gas-phase dissociative electron attachment e⁻ + CH2C≡CH → CHCCH + H⁻, parent molecule: propargyl radical
functional: ωB97M-V//ωB97X-D3(BJ)
remark: not checked against measurements
0 K thermochemical limit for the reaction: 3.31 eV

amorphous In-Ga-Zn oxide (In:Ga:Zn = 3:1:1), In atom (bonded to 6 O; 3.82 Å from the defect) at an O vacancy holding one H (charge +1; as H on metal; the missing O was bonded to 3 In; nearest metals In at 2.1 Å, In at 2.1 Å, In at 2.1 Å, Ga at 3.5 Å and In at 3.8 Å)
functional: LAK on r²SCAN geometries
remark: such values missed their lab check, which had only other elements; a learned potential made the glass; the sign means little, as η is near 1
indium-115 quadrupolar coupling C_Q: 160 MHz

Cu2O(100) with 5.6 bridging OH per nm² (a model of copper's native oxide), bis(2,4-dimethylpentadienyl)ruthenium adsorbed, 1.43 nm² cell, gas at 10 Pa
functional: transition-state theory on optB88-vdW//r²SCAN+rVV10
remark: not checked against measurements
log10 θ_eq of the intact molecule at 250 °C, neglecting reactions: -5.0

HfN (Fm-3m), Ag diffusing interstitially
functional: r2SCAN
remark: not checked against measurements
migration barrier in all three dimensions: 1.94 eV
formation energy of the highest transition state for Ag migration, referenced to bulk Ag: 12.87 eV
true interstitial energy above the ground-state configuration on a host lattice site: 1.46 eV
migration barrier for purely interstitial diffusion, without occupying a host lattice site: 0.48 eV

baddeleyite-type HfO2, Mo substitutional on Hf, charge -3, spin 1/2, about C1 symmetry, nucleus: Hf with 7 O at 1.99 to 2.29 Å, 3.89 Å from the atom with the most spin
functional: r²SCAN on HSE06 geometries
remark: this charge is never the stable one
∫(ρ↑ − ρ↓) dV over the atom's Voronoi cell: 0.002 electrons

reaction Ru(C6H6)(chd)* + O* → Ru(C6H6)* + cyclo[CH(O)CH2CH2CHCHCH]* on Ru(0001) precovered with 5.0 O per nm², 1.59 nm² cell, chd: 1,3-cyclohexadiene
functional: rev-vdW-DF2
remark: this method missed its lab check on clean surfaces' barriers; only an estimate, as no saddle converged
ΔE‡ from the separately adsorbed reactants: 4.63 eV

non-crystalline Si3N4 with 4.3 surface NH2 and 4.3 surface NH per square nanometer, reaction NH2* + iPrOH → OiPr* + NH3 (iPrOH = isopropanol), 1.16 nm² cell, gas at 10 Pa
functional: transition-state theory on ωB97M-V//r²SCAN+rVV10
remark: r2SCAN+rVV10 missed its lab check on sticking probabilities; its edge-sharing tetrahedra may be unusually reactive; one patch of a glass that a learned potential made; the slab has a lower form; with estimated vibrations
log10 of the net rate per site in s⁻¹ at 150 °C, ignoring competing reactions: -10.7
log10 of the net rate per site in s⁻¹ at 250 °C, ignoring competing reactions: -8.8
log10 of the net rate per site in s⁻¹ at 350 °C, ignoring competing reactions: -7.6
log10 of the net rate per site in s⁻¹ at 450 °C, ignoring competing reactions: -6.6

a-InGaZnO (In:Ga:Zn = 1:1:4), O atom (neighbours Zn at 1.86 Å (which has 4 O), Zn at 1.89 Å (4 O), In at 2.08 Å (5 O)), defect-free, quenched sample 4, 1 eV broadening, energy scale calibrated to ZnO's measured peak
functional: r²SCAN with a full core hole
remark: such values missed their lab check; a learned potential made the glass
photon energy at which the O K-edge absorption cross section first reaches 0.25 Mb: 531.52 eV
centre of gravity of the oxygen K-edge X-ray absorption spectrum over 528–548 eV: 538.45 eV
O K-edge XAS peak position (1st of 3 peaks): 534.7 eV
absorption peak position E_peak at the O K edge (peak 2 of 3): 536.8 eV
position of the 3rd of 3 oxygen K-edge X-ray absorption peaks: 546.8 eV

breakdown of Al(CH3)2Cl already adsorbed on molybdenum (110) into Al(CH3)Cl* and CH3*
functional: r²SCAN+rVV10//rev-vdW-DF2
remark: this method puts whole depositions too far uphill; a pose with a barely broken bond is lower
ΔE_r (each adsorbed species calculated separately): -0.20 eV

diamond cubic Si (Fd-3m), Pt on Si's site next to interstitial C, charge -1, spin 1/2, about Cs symmetry, nucleus: Pt with 5 Si at 2.35 to 2.51 Å, part of the defect, 3.47 Å from the atom with the most spin
functional: PBEsol on HSE06 geometries
remark: transition-metal guests' couplings missed their lab check; another electronic state than HSE06's
A_iso(¹⁹⁵Pt): 310 MHz
¹⁹⁵Pt dipolar hyperfine constant A_dip (A_∥ = A_iso + 2A_dip): -56.0 MHz

intermediate of the gas-phase protolysis Ru(dmpd)2 + HCl → Ru(dmpd)Cl + Hdmpd, singlet, whose only reacting bonds are the old Ru-C and the new H-C; Hdmpd: 2,4-dimethyl-1,3-pentadiene, dmpd: 2,4-dimethylpentadienyl
functional: ωB97X-D3(BJ)
H–C distance (bond formed in the reaction): 1.20 angstrom
Mayer bond order (MBO) of the H–C bond created during the reaction: 0.66

a-InGaZnO (In:Ga:Zn = 2:1:3), Zn atom (bonded to 4 O; 3.06 Å from the defect) at interstitial H (charge -1; as a hydroxyl; nearest metals Zn at 2.4 Å, Zn at 2.5 Å, In at 2.6 Å, In at 2.6 Å and In at 2.7 Å)
functional: r2SCAN
remark: such values missed their lab check; a learned potential made the glass; metals trap two of the electrons, and in HSE06 such forms are almost never as stable as charge +1; includes a lasting rearrangement of the glass
⁶⁷Zn quadrupolar coupling constant C_Q: 13.2 MHz
asymmetry parameter η of the electric field gradient tensor: 0.36

gas-phase protolysis CuCl + (CH3)2NNH2 → Cu(CH3N(CH3)NH) + HCl
functional: ωB97X-D3(BJ)
entropy change of the reaction at 298 K and 1 bar: -10.9 J/(mol K)
ΣZPE(products) − ΣZPE(reactants): -14.6 kJ/mol

amorphous InGaZnO4, H atom (neighbours Ga at 1.65 Å (which has 4 O), Zn at 1.70 Å (4 O); nearest O at 2.36 and 2.51 Å) at interstitial H (charge -1; as H on metal; nearest metals Ga at 1.7 Å, Zn at 1.7 Å, Zn at 2.8 Å, Ga at 3.1 Å and Zn at 3.2 Å)
functional: LAK on r²SCAN geometries
remark: such values missed their lab check, which had only other elements; a learned potential made the glass; usually not the lowest form at this charge
²H quadrupole coupling C_Q (eQV_zz/h): 0.076 MHz
asymmetry parameter η of the electric field gradient tensor: 0.28

GaF3(01-12) at its fivefold site, reaction Ga* + 3 F* + 2 Al(CH3)3(g) → Ga vacancy + GaF(CH3)2(g) + 2 AlF(CH3)2(g) at a top Ga atom (originally bonded to 5 F), 2.01 nm² cell
functional: HSE06-D3(BJ)//r²SCAN+rVV10
remark: r2SCAN+rVV10 missed its lab check on which materials etch
ΔE_rxn per atom removed (overall reaction): 1.57 eV

dissociative (e,2e) reaction of gas-phase InHBr leading to neutral InBr and the H⁺ ion
functional: ωB97M-V//ωB97X-D3(BJ)
remark: not checked against measurements
0 K thermochemical limit for the reaction: 14.29 eV